First-principles data

At the HSE06 (partly with r2SCAN force constants) + T-matrix and Boltzmann transport level, a substitutional potassium impurity at the gallium site (K_Ga) in beta-Ga2O3 (octahedral Ga site, charge -2, no free-carrier scattering, 1e20 defects/cm³, averaged over directions) (remark: the same calculation in r2SCAN missed its lab check on dopants that give free carriers; the defect's scattering is probably a little low) shows a lattice thermal conductivity κL at 300 K including only the force-constant perturbation of the defect of 12.7 W/mK. At the PBEsol + non-self-consistent spin-orbit coupling on rescaled r2SCAN geometries level, a free-standing 1.74 nm thick (110) film of tantalum carbide TaC (Fm-3m) (11 atomic layers, 300 K, current along [001]) (remark: not checked against measurements) shows a ballistic conductance divided by width (Gb/W) of 17.6 G₀/nm, a ballistic electrical conductance divided by cross-section area of 0.788 ×10¹⁵ S/m², a ballistic conductance per unit area relative to bulk of 0.831 and an electrical conductivity normalized to the bulk value for the same constant relaxation time of 0.620. At the LDA level, wurtzite ZnO with 8.33% Cd on the cation sublattice ((0001) film at +3% biaxial strain, one quasi-random Zn44Cd4O48 cell) (remark: not checked against measurements) shows a kt² of 17.2 %. At the r2SCAN-D4/SMD//B3LYP-D4 with 12 explicit outer waters level, the loss of H⁺ from [Co(SO4)(H2O)5]⁺ to give [Co(SO4)(OH)(H2O)4] in water (ligand, in any protonation state: sulfate) (remark: the same calculation in ωB97M-V/SMD missed its lab check; the method's mean absolute error on like measurements is 2.6 log units) shows an acid ionization constant (pK_a) at 25 °C of 3.0. At the r2SCAN+rVV10 level, tetragonal (P42/nmc) ZrO2 with K on 6.25% of the cation sites and compensating vacancies on 4.69% of the O sites (stress-free, one quasi-random Zr30K2O61 cell) (remark: this method missed its lab check; a more distorted form of the stress-free polar phase is lower; the tetragonal cell is distorted, and is tetragonal only on average; nearer to cubic than to tetragonal) shows an energy difference from the polar Pca2_1 phase, E − E(Pca2_1) of -64.4 meV per formula unit. According to DD-PBE0, one F atom replacing one O atom in amorphous In-Ga-Zn oxide (In:Ga:Zn atomic ratio 3:1:2) (at an O site originally bonded to In at 2.07 Å, In at 2.13 Å, In at 2.15 Å) (remark: a learned potential made the glass; not checked against measurements; one site in one model; includes a lasting rearrangement of the glass) has a Fermi level, counted upwards from the conduction band minimum, at which the ion takes two electrons and parts into a neutral O vacancy and a distant ion (charge +1) of 0.63 eV. According to rev-vdW-DF2, the surface reaction CHCHCH_ads → C2H2_ads + CH_ads over Ir(100) (remark: not checked against measurements) has a ΔrE for separately adsorbed species of -0.63 eV. At the r²SCAN level, an O atom (bonded to 2 In, 1 Ga and 1 Zn; 3.78 Å from the defect) at interstitial H (charge -1; as a hydroxyl; nearest metals Ga at 2.5 Å, Ga at 2.5 Å, Ga at 2.8 Å, In at 2.8 Å and In at 3.0 Å) in amorphous indium gallium zinc oxide with an atomic ratio of In:Ga:Zn = 1:2:1 (remark: such values missed their lab check; a learned potential made the glass; it may ionize in a larger cell; metals trap two of the electrons, and in HSE06 such forms are almost never as stable as charge +1; includes a lasting rearrangement of the glass) shows a ¹⁷O quadrupolar coupling constant C_Q of -2.21 MHz and an asymmetry parameter η of the electric field gradient tensor of 0.76. According to r2SCAN with half a core hole, an O atom (of a hydroxyl; neighbours In at 2.15 Å (which has 6 O), In at 2.16 Å (5 O); H at 1.005 Å; 1.01 Å from the defect) at interstitial H (charge +1; as a hydroxyl; nearest metals Zn at 2.2 Å, In at 2.5 Å, In at 2.7 Å, Zn at 2.8 Å and Zn at 2.9 Å) in In-Zn-O in the amorphous phase (In:Zn at. ratio 1:2) (1 eV broadening, energy scale calibrated to ZnO's measured peak) (remark: not checked against measurements; a learned potential made the glass) has a σ_peak (O K-edge absorption, 1st of 3 peaks) of 0.67 Mb, an oxygen K-edge photoabsorption cross section at peak 2 of 3 of 1.24 Mb and an O K-edge NEXAFS cross section at the 3rd of 3 maxima of 0.45 Mb. According to PBEsol on r2SCAN geometries, dissolved Y in Cu (Fm-3m) (remark: the same calculation in r2SCAN missed its lab check on differences between solutes) has an equilibrium activation energy for diffusion by the vacancy mechanism, relative to its most stable site of 1.40 eV. According to HSE06-D3(BJ)//r2SCAN+rVV10, the reaction N-H* + ZnEt2 → N-ZnEt* + C2H6 (first ligand exchange) on aminated monoclinic HfO2(001), with 3.8 bridging NH2 and 3.8 bridging OH per nm² (1.06 nm² cell) (remark: not checked against measurements) has a binding energy of the reactant to the surface (negative if bound) of -1.18 eV, a reaction energy after byproduct desorption, relative to the separated reactants of -1.08 eV, a ΔE from infinitely separated reactants to infinitely separated products for the best of the sites tested of -1.23 eV, a reaction energy ΔEr before product desorption, referenced to the separated reactants of -1.26 eV and a desorption energy of the gas-phase product of 0.18 eV. According to HSE, an added N atom (bonded to 1 H at 1.02 Å, 1 Ga at 1.88 Å, 1 Zn at 1.96 Å and 1 Al at 2.01 Å; 0.5 Å into the amorphous InGa3Zn2O8 from the interface) at N on O's site with added H (charge 0; 1.0 Å into the amorphous InGa3Zn2O8 from the interface) in a stack of Al2O3 on InGa3Zn2O8 (both amorphous) (remark: one small model of the interface) has an IAO atomic charge of nitrogen in the electronic ground state of -1.10 e. According to PBEsol ΔSCF on r2SCAN+rVV10 geometries, a Ta atom (bonded to 5 N, and to N of the surface) of intact adsorbed Ta(NMe2)5 on clean cubic TaN(100) in a distorted geometry (coverage 0.65 per nm²) (remark: its lab check passed, but had no case like this; the thin slab distorts; the surface is metastable, as it has a lower form; partly dissociated, with a bond stretched by over 18%; the slab is probably too thin, so it may be 0.4 eV off; less sure for a transition metal in a compound) has a Ta 4f7/2 binding energy shift relative to the substrate peak of 0.27 eV. According to DD-PBE0 on HSE06 geometries, Al on Ti's site next to interstitial H in rutile TiO2 (P42/mnm) (charge +1, spin 1/2, about C1 symmetry, nucleus: O with 2 Ti at 1.85 to 2.06 Å and 1 Al at 1.95 Å, 2.68 Å from the atom with the most spin) has a ¹⁷O isotropic hyperfine coupling constant of -6.37 MHz, a ¹⁷O dipolar hyperfine coupling T (A∥ = a_iso + 2T) of -5.19 MHz and a net unpaired spin inside the atomic Voronoi polyhedron of 0.029 electrons. According to optB88-vdW//rev-vdW-DF2, the reaction 3 Cu(s) + Al(CH3)3(g) → Cu3Al(s) + 3/4 C(s) + 9/4 CH4(g) (remark: this method missed its lab check, putting depositions too far uphill) has a reaction energy without zero-point or thermal corrections of -1.83 eV, a reaction Gibbs energy at 200 °C with all gaseous species at partial pressures of 1 bar of -2.18 eV, a reaction Gibbs energy at 300 °C with all gaseous species at partial pressures of 1 bar of -2.25 eV and a reaction Gibbs energy at 400 °C with all gaseous species at partial pressures of 1 bar of -2.32 eV. According to transition-state theory on r2SCAN+rVV10, the reaction N-GaMe2* + N → N-GaMe(CH2)* + NH (hydrogen abstraction by a radical; following N-H* + GaMe3 → N-GaMe2* + CH4; the grafted Ga is bonded to one N and one NH2 of the surface) on GaN(10-10) slab whose top Ga atoms each carry one NH2 and whose top N atoms each carry one H (0.99 nm² cell) (remark: not checked against measurements; the products lie above the transition state) has a log10 of the reaction rate per free site (s⁻¹) from the gas phase at 1 Torr and 100 °C of -1.5, a log10 of the reaction rate per free site (s⁻¹) from the gas phase at 1 Torr and 200 °C of -0.1, a log10 of the reaction rate per free site (s⁻¹) from the gas phase at 1 Torr and 300 °C of 0.8 and a log10 of the reaction rate per free site (s⁻¹) from the gas phase at 1 Torr and 400 °C of 1.5. According to r2SCAN+rVV10, the band of the antisymmetric Si-O stretch of O bonded to two Si (one mode per cell) at the reacting site after the step O-H* + SiMe3(OMe) → O-SiMe2(OMe)* + CH4 on a-SiO2 terminated by OH at an areal density of 4.1 nm⁻² (1.5 nm² cell) (remark: one small patch, and a learned potential made the glass; the product may have lower forms) has a ⟨d⟩ of the stretching bonds of 1.619 angstrom, a Cartesian force constant of the bonded pair projected onto the bond axis of 26.0 eV/Å² and a participation of the named motion in the band of 79 %. At the ωB97X-D3(BJ) level, the abstraction reaction B(CH3)3 + CH3 → B(CH2)(CH3)2 + CH4 in the gas phase shows a molar activation entropy from infinitely separated reactants along the doublet reaction path at 1 bar and 298 K of -127.9 J/(mol K) and a change in zero-point energy on going from the free reactants to the doublet transition state of -0.4 kJ/mol. At the LAK on r2SCAN geometries level, an O atom (bonded to 2 Ga and 1 Zn; to 2 Ga and 2 Zn without the defect; 2.72 Å from the defect) at an O vacancy (charge 0; the missing O was bonded to 4 Zn; nearest metals Zn at 1.8 Å, Zn at 1.8 Å, Zn at 1.9 Å, Zn at 3.0 Å and Ga at 3.3 Å) in Ga-Zn-O in the amorphous phase (Ga:Zn at. ratio 1:1) (remark: such values missed their lab check; a learned potential made the glass) shows a ¹⁷O quadrupolar coupling constant C_Q of -3.24 MHz. At the DD-r2SCAN level, Nb on Sn's site next to Zn on Sn's site in rutile SnO2 (P42/mnm) (in its lowest form at each charge) (remark: the supercell may bias an open shell's anisotropy; not checked against measurements) shows a min eig(Pij), elastic dipole tensor, q = +1, EF − E_VBM = 0 (positive for expansion) of 0.0 eV, an intermediate principal value of the elastic dipole tensor (positive = expansive) for charge state +1, Fermi level at the VBM of 0.5 eV and a P1 in the +1 charge state for EF = Ev (elastic dipole principal values ordered P1 ≥ P2 ≥ P3, positive for dilatation of the crystal) of 4.5 eV. According to r²SCAN, an O atom (bonded to 1 In and 2 Ga; 3.31 Å from the defect) at interstitial H (charge -1; as H on metal; nearest metals Ga at 1.8 Å, In at 2.0 Å, In at 2.7 Å, Ga at 3.2 Å and In at 3.4 Å) in In-Ga-O in the amorphous phase (In:Ga at. ratio 1:2) (remark: not checked against measurements; a learned potential made the glass; usually not the lowest form at this charge; without the cell's charged background, about 0.2 eV higher per unit of positive charge; with the core hole its sign may differ) has an initial-state O 1s core-level shift (CLS) from the mean O binding energy in the defect-free film of 0.42 eV and an initial-state O 1s core-level shift (CLS) from the same atom's binding energy in the pristine structure of -0.03 eV. According to LDA, NbOClI monolayer, NbOI2 structure type, alternately Cl- and I-bridged, dimerized across Cl (in a form with no polar shift, on its own relaxed lattice) (remark: not checked against measurements; it has no polar well) has a relative energy vs. the polar state of 0.0 meV per 8-atom cell. At the r2SCAN+rVV10//rev-vdW-DF2 level, cyclo[CH2CHCHCH2CHCHCHCH] adsorbed on Rh(100) (remark: the same calculation in rev-vdW-DF2 missed its lab check on binding energies) shows a Gibbs adsorption energy within the harmonic approximation at 200 °C and 10 Pa of -2.92 eV, a Gibbs adsorption energy within the harmonic approximation at 300 °C and 10 Pa of -2.62 eV and a Gibbs adsorption energy within the harmonic approximation at 400 °C and 10 Pa of -2.32 eV. At the r2SCAN+rVV10 level, an unsupported (01-11) film of hexagonal (P-3m1) La2O3, 6 cation layers thick (indexed on a 3.9 × 3.9 × 6.1 Å cell, 2×1 cell, with 3 NH3 taken up on each face per 55 Å² cell) (remark: not checked against measurements) shows an average M–NH2 bond length for surface NH2 coordinated to 2 cations of 2.64 angstrom, an average Bader charge on surface NH2 groups coordinated to 2 metal atoms of -0.74 e, an average Bader charge q of non-cation-bound NH3 at the surface of -0.02 e, a mean metal–ligand bond length of surface NH3 species attached to 1 metal centre of 2.79 angstrom, an average q_Bader of surface NH3 bound to 1 cation of -0.01 e and a mean cation–O bond length for 3-coordinate O at the surface of 2.35 angstrom.